Computed values

Mg4CuPdGe2 [P-6m2] by PET-OMat-S (machine-learned potential) -> second-order elastic constant C44 30.80 GPa, isotropic Poisson ratio (VRH) 0.295, speed of sound (longitudinal, polycrystalline) 4.722 km/s, speed of sound (shear waves, polycrystal) 2.547 km/s, Debye characteristic temperature from elastic data 322.4 K
Bi4SSe3Te2 [R3m] by PET-OMAD-S+D3(BJ) (machine-learned potential) -> second-order elastic constant C44 36.00 GPa, isotropic Poisson ratio (VRH) 0.295
La2RuAlO6 [R-3] by MACE-MPA-0 (machine-learned potential) -> second-order elastic constant C44 56.24 GPa, isotropic Poisson ratio (VRH) 0.361, speed of sound (longitudinal, polycrystalline) 5.949 km/s, speed of sound (shear waves, polycrystal) 2.777 km/s, Debye characteristic temperature from elastic data 406.9 K
Co3CuO [Pm-3m, No. 221] by BEEF-vdW -> second-order elastic constant C44 58.82 GPa, largest atomic spin magnetic moment 1.333 μB, isotropic Poisson ratio (VRH) 0.313, speed of sound (longitudinal, polycrystalline) 5.816 km/s, speed of sound (shear waves, polycrystal) 3.033 km/s, Debye characteristic temperature from elastic data 455.2 K